Computed values

aqueous [WO2(C9H6NO)(OH)(H2O)] (distorted octahedral, singlet, ligand bound by 1 phenolic O and 1 ring N; ligand, in any protonation state: 8-hydroxyquinolinate) was studied in B3LYP-D4/C-PCM with no outer waters, where its bond length from W to the ligand's phenolic O equals 2.001 Å, its W–N(ring) distance equals 2.329 angstrom, its shortest bond length from W to oxo equals 1.734 Å, its longest bond length from W to oxo equals 1.746 Å, its W–OH distance equals 1.923 angstrom and its W–O(water) bond distance equals 2.382 angstrom.